Calculated properties

Cl2HgZn (I4/mcm) / r²SCAN+rVV10 / electron density-of-states effective mass: 1.1 m₀ / conduction-band effective DOS at room temperature: 2.8e+19 cm^-3 / ΔE to next CB: 0.51 eV / hole effective mass mp*: 0.14 m₀ / valence band DOS mass: 0.55 m₀ / Nv at room temperature: 1e+19 cm^-3
CeAg3I8 (R-3m) / r²SCAN+rVV10 / Ag 4d partial density of states at the Fermi level per eV per Ag atom: 0.59 / Ce 5d partial density of states at the Fermi level per eV per Ce atom: 0.16 / Ce 4f partial density of states at the Fermi level per eV per Ce atom: 0.47 / I 5p partial density of states at the Fermi level per eV per I atom: 0.81
Na2O21P6Ta2 (P63/m) / r²SCAN shifted to the HSE06 gap / real part of the refractive index at 589 nm with the electric field perpendicular to c: 1.67 / refractive index along the c axis at 589 nm: 1.62
C24H20Cl2CuN4O4 (P-1) / r²SCAN+rVV10 / magnetization M: 0.02 μ_B/atom
AuNb6Pd (Cmmm) / r²SCAN / Nb 4d partial density of states at the Fermi level per eV per Nb atom: 0.93 / Pd 4d partial density of states at the Fermi level per eV per Pd atom: 0.50 / Au 5d partial density of states at the Fermi level per eV per Au atom: 0.20
Sc2Se3Y (Immm) / r²SCAN / 450 nm reflectance: 11 % / 550 nm reflectance: 43 % / 633 nm reflectance: 60 % / 650 nm reflectance: 63 %
Ru6SnTi5 (Immm) / r²SCAN / plasma frequency ωp: 1.53 eV / Fermi-surface rms average of vF: 3.43 ×10⁵ m/s / ρ0λ product: 78.0 ×10⁻¹⁶ Ω m² / ωp,min: 1.28 eV / plasma frequency along the direction where it is highest: 1.72 eV / product of bulk resistivity and mean free path (ρ0λ) along the optimal axis: 65.0 ×10⁻¹⁶ Ω m²
Ba2CeInSe5 (Cmc21) / r²SCAN+rVV10 / In 5s-band center vs. VBM (occupied states): -7.08 eV / occupation n_5p per In atom: 1.6 / occupation n_4p per Se atom: 4.9 / Se 4p-band center vs. VBM (occupied states): -2.78 eV
GaLaO6Po (P-31c) / r²SCAN shifted to the HSE06 gap / direct absorption onset at α = 1 μm⁻¹: 3.71 eV / calculated absorption onset energy minus bandgap: 0.28 eV / direct absorption onset at α = 10 μm⁻¹: 3.95 eV / direct absorption coefficient at 589 nm: 0.00 per μm / ideal solar cell efficiency for a 0.5 μm thick absorber with direct absorption only: 0.6 %
TaPt5Zn4 (P4/mmm) / r²SCAN / resistivity × MFP, worst axis: 12.6 ×10⁻¹⁶ Ω m²
AgAu12Mg3 (P4/mmm) / r²SCAN / position of the reflectivity dip: 460 nm / reflectance at the dip minimum: 50 %
Y3RhPt2Ga2Sn (Amm2) / r²SCAN / Vzz(Rh): 7.39 ×10²¹ V/m² / Rh-site field-gradient asymmetry parameter: 0.67 / Vzz(Ga): 1.48 ×10²¹ V/m² / Ga-site field-gradient asymmetry parameter: 0.12 / magnitude of the Ga quadrupole coupling constant: 6.13 MHz / frequency of the uppermost Ga NQR line: 3.07 MHz